r2SCAN run on O atom occupying an interstitial site at the asymmetric Σ23 (5 -14 3)/(-5 -13 6) interface between bcc Mo grains misoriented by 40.5°, site no. 45 of 86 in order of increasing energy from a machine-learning potential, 0.66 solutes per nm² finished: shortest O–Mo interatomic distance = 1.96 Å, QTAIM (Bader) atomic charge of the O solute = -1.21 e, Voronoi volume of the oxygen solute atom = 12.2 Å^3